DFT results

Ga₂InMg(111) surface (space group P4/mmm, tetragonal) by r2SCAN meta-GGA => work function φ 4.0 eV
IrSb (space group P63/mmc), (20-21) surface by DFT (PBEsol) => work function φ 4.6 eV
VTa₃Sr₄O₁₂(210) surface (space group Im3̄m, cubic) by r2SCAN meta-GGA => work function φ 2.2 eV
Be₃Ni₂Si(0001) surface (space group R3̄m, rhombohedral), NSP calculation by r2SCAN meta-GGA => work function φ 4.8 eV
Bi₂KRbO₆(211) surface (space group Fm3̄m, cubic) by r2SCAN meta-GGA => work function φ 6.8 eV
IrScTe(101) surface (space group Pnma, orthorhombic) by r2SCAN+rVV10 => work function φ 4.5 eV
Sc₄Y₂SiS₅(100) surface (space group Cmmm, orthorhombic) by r2SCAN meta-GGA => work function φ 2.9 eV
NiAs-type scandium monotelluride(101̄1) surface by DFT (PBEsol) => work function φ 2.7 eV
ReTi₂Zr₆(21̄1̄3) surface (space group R3̄, rhombohedral) by r2SCAN meta-GGA => work function φ 3.9 eV
Rh₂ZrY₄N(111̄) surface (space group C2/c, monoclinic) by DFT (PBEsol) => work function φ 3.5 eV
WTa₂Si₆(001) surface (space group I4/mmm, tetragonal) by r2SCAN+rVV10 => work function φ 4.3 eV
Sc₄Ca₃O₈(101̄1) surface (space group R3̄m, rhombohedral) by r2SCAN meta-GGA => work function φ 3.4 eV
Rh₃BaGe₂(101̄1) surface (space group P6/mmm, hexagonal) by r2SCAN meta-GGA => work function φ 3.8 eV
ordered TiGe₀.₅Si₁.₅(130) surface (space group C222₁, orthorhombic) by r2SCAN meta-GGA => work function φ 4.1 eV
Co₂DyB₂(103) surface (space group I4/mmm, tetragonal), NSP calculation by r2SCAN meta-GGA => work function φ 3.9 eV
Sc₇As₄Te₃(0001) surface (space group R3̄m, rhombohedral) by DFT (PBEsol) => work function φ 4.6 eV
Nb₈Zr(210) surface (space group I4/mmm, tetragonal) by r2SCAN meta-GGA => work function φ 3.9 eV
Be2Si (space group Fm-3m), (111) surface by r2SCAN meta-GGA => work function φ 4.1 eV
Ga₅Zn₃Ba₄(112̄8) surface (space group P6̄m2, hexagonal) by r2SCAN meta-GGA => work function φ 2.9 eV
Be₂Ni₂P(112̄0) surface (space group P3m1, trigonal), NSP calculation by r2SCAN meta-GGA => work function φ 4.9 eV
Ac₃C₄(111) surface (space group Cmmm, orthorhombic) by r2SCAN meta-GGA => work function φ 2.5 eV
OsRu₃Si₄(211) surface (space group Im3̄m, cubic) by r2SCAN meta-GGA => work function φ 4.8 eV
Ni3ZnAlGe5 (space group Immm), (112) surface, no spin by r2SCAN meta-GGA => work function φ 4.4 eV
NiFe₂(0001) surface (space group P3̄m1, trigonal) by r2SCAN meta-GGA => work function φ 3.9 eV
Zn₂Pt₃Ba(110) surface (space group Cmcm, orthorhombic) by r2SCAN+rVV10 => work function φ 3.5 eV
Pt₅MgSi(113) surface (space group P4/mmm, tetragonal) by r2SCAN meta-GGA => work function φ 5.1 eV
Os₂RuZr₆(213) surface (space group I4/mcm, tetragonal) by r2SCAN meta-GGA => work function φ 3.9 eV
Cr₂MoNd₃B₁₂(111̄) surface (space group C2/m, monoclinic) by r2SCAN meta-GGA => work function φ 3.5 eV
Al₂Pd₂Sr(100) surface (space group I4/mmm, tetragonal) by r2SCAN meta-GGA => work function φ 3.7 eV
Ir₃Ni(211) surface (space group Pm3̄m, cubic) by r2SCAN meta-GGA => work function φ 5.2 eV
Mn₂SbTe(112̄3) surface (space group P6̄m2, hexagonal) by r2SCAN meta-GGA => work function φ 4.5 eV
Al₄Ru₂Si(211) surface (space group Pnma, orthorhombic) by r2SCAN meta-GGA => work function φ 4.3 eV